First-principles data

| crystal | system | functional | remark | result |
|---|---|---|---|---|
| unsupported (011) nanosheet comprising 8 cationic layers of orthorhombic Pca21-Hf0.5Zr0.5O2 | polar axis c, Hf and Zr in alternate planes, with 2 × (O replaced by 2 F) on each face per 37 Å² cell | PBEsol on r2SCAN+rVV10 geometries | not checked against measurements; includes the effect of the field from its faces' net charge; the bare film is only metastable | total-energy change per oxygen atom of the bare film replaced by 2 F, with uptake of HF and release of H2O (exothermic if negative) -2.210 eV |
| unsupported (011) nanosheet comprising 6 cationic layers of orthorhombic Pca21-HfO2 | polar axis c, with 1 × (OH⁻ added on the positive face and H⁺ added on the negative face) per 37 Å² cell | r2SCAN on r2SCAN+rVV10 geometries | not checked against measurements; the bare film is only metastable | ΔE per surface charge pair added by H2O uptake, vs. the bare slab (negative if favorable) -3.320 eV |
| unsupported (010) nanosheet comprising 4 cationic layers of orthorhombic Pca21-ZrO2 | polar axis c, with 2 × (O replaced by 2 F) on each face per 27 Å² cell | r2SCAN+rVV10 | not checked against measurements; the bare film is only metastable; it may have no barrier to the lower form; only metastable | total-energy change per oxygen atom of the bare film replaced by 2 F, with uptake of HF and release of H2O (exothermic if negative) -2.562 eV; Δ(E_vac − E_VBM) relative to the bare film (bulk VBM, mean of the two faces) 1.23 eV |